First-principles data

Compound & Case & Functional & Remark & Result \\
\hline
tetragonal PbZr₀.₅Ti₀.₅O₃(001) thin film (space group P4mm) with silver (001) top and bottom electrodes shorted together & 16 cation planes thick, ending in (Zr,Ti)O2 below and PbO above, ordered alloy, fcc Ag strained to fit the film, single domain, at the bottom electrode & TASK on r2SCAN+rVV10 geometries & the same calculation in r2SCAN+rVV10 missed its lab check; sensitive to the k-mesh; an interface reacted; includes any change in the interface's bonding & change in the electron barrier on polarization switching (pointing away from the electrode minus toward it) 1.85 eV \\
a shorted capacitor of polar (Pca21) Hf0.5Zr0.5O2 (001) between Ti-ended TiN(111) electrodes & 8 cation planes thick, ordered alloy, rock-salt TiN strained to fit the film, abrupt single-domain model, polarization counted from cubic fluorite, with Sc in place of all the outermost cations and 1/2 O removed for each outermost cation at its top interface, at the top electrode & spin-polarized r2SCAN+rVV10 on geometries relaxed without spin & the same calculation in r2SCAN+rVV10 missed its lab check; electrons in the film probably pin an interface's barrier; includes any change in the interface's bonding & change in the electron barrier on polarization switching (pointing away from the electrode minus toward it) 1.57 eV \\
RuO₂/o-Hf₀.₅Zr₀.₅O₂/RuO₂ stack in short circuit ((001)-oriented Pca2_1 film, O-terminated (100) electrodes) & 8 cation planes thick, ordered alloy, rutile RuO2 strained to fit the film, abrupt single-domain model, polarization counted from cubic fluorite, with 1/2 O removed and 1/2 N added for each outermost cation at its top interface, at the top electrode & TASK on r2SCAN+rVV10 geometries & the same calculation in r2SCAN+rVV10 missed its lab check; an electrode reconstructed; sensitive to spin; includes any change in the interface's bonding & change in the electron barrier on polarization switching (pointing away from the electrode minus toward it) 1.10 eV \\
short-circuited capacitor of tetragonal P4mm PbTiO₃(001) with O-terminated IrO₂(110) electrodes & 11 cation planes thick, ending in PbO, rutile IrO2 strained to fit the film, single domain & r2SCAN+rVV10 & this method missed its lab check; an electrode reconstructed; an interface reacted; includes any change in the interface's bonding & change in the electron barrier on polarization switching (pointing away from the electrode minus toward it) 0.38 eV; effective screening length 0.020 Å \\
MFM capacitor at V = 0 (film: Pca21 ZrO₂ (001), both electrodes: Pd (111)) & film: 8 cation layers, single domain, electrodes: FCC Pd strained to film, interfaces: abrupt, polarization reference: cubic fluorite & PBEsol on r2SCAN+rVV10 geometries & the same calculation in r2SCAN+rVV10 missed its lab check; the electrode is strained by up to 5.9%; includes any change in the interface's bonding & change in the electron barrier on polarization switching (pointing away from the electrode minus toward it) -0.65 eV \\
MFM capacitor at V = 0 (film: Pca21 Hf₀.₅Zr₀.₅O₂ (001), both electrodes: Mo (110)) & 8 cation planes thick, ordered alloy, bcc Mo strained to fit the film, abrupt single-domain model, polarization counted from cubic fluorite, with 1/2 H added for each outermost cation at its top interface, at the bottom electrode & LDA on r2SCAN+rVV10 geometries & the same calculation in r2SCAN+rVV10 missed its lab check; includes any change in the interface's bonding & change in the electron barrier on polarization switching (pointing away from the electrode minus toward it) 0.13 eV \\
slab of Pca2_1 Hf₀.₅Zr₀.₅O₂(001) in contact on both sides with the Si face of short-circuited CoSi₂(001) electrodes & cation-ordered alloy, 10 cation planes thick, fluorite-structured CoSi₂ coherently strained to the film, sharp interfaces, no domain walls, polarization with respect to cubic fluorite & r2SCAN+rVV10 & this method missed its lab check; the electrode is strained by up to 5.1%; includes any change in the interface's bonding & change in the electron barrier on polarization switching (pointing away from the electrode minus toward it) -0.01 eV; effective screening length -0.001 Å \\
short-circuited metal-insulator-metal stack (metal: Mo(110), insulator: wurtzite Al₀.₆₇Sc₀.₃₃N(0001)) & 8 cation planes thick, ordered alloy with zigzag chains of the rarer cation, bcc Mo strained to fit the film, abrupt single-domain model, with Sc in place of all the outermost cations at its top interface, at the top electrode & LDA on r2SCAN+rVV10 geometries & the same calculation in r2SCAN+rVV10 missed its lab check; carriers spilled into the film in r2SCAN+rVV10, so barriers and fields reflect a pinned band edge, not the interface; includes any change in the interface's bonding & change in the electron barrier on polarization switching (pointing away from the electrode minus toward it) -2.31 eV \\